Calculations on NiPdAu2In (P3m1) with DFT (PBEsol) yield a density of electronic states g(E) within roughly 0.4 eV on either side of the Fermi level of 0.710 states/eV per atom. With DFT (PBEsol), we obtain for BaSrPdAg3Ga4 (I212121) (+4.5% uniaxial strain along [001]) a density of electronic states g(E) within roughly 0.4 eV on either side of the Fermi level of 0.532 states/eV per atom, an E_strained − E_unstrained of 4.355 meV per atom and a tension-positive uniaxial stress of 1.547 GPa. Calculations on MoV3C4 (P4/mmm) with DFT (PBEsol) yield a density of electronic states g(E) within roughly 0.4 eV on either side of the Fermi level of 0.554 states/eV per atom. Calculations on MoNbSeTe3 (P-6m2) (under uniaxial strain of -2.25% in the [1-100] direction, other dimensions fixed) with DFT-LDA yield a density of electronic states g(E) within roughly 0.4 eV on either side of the Fermi level of 0.553 states/eV per atom.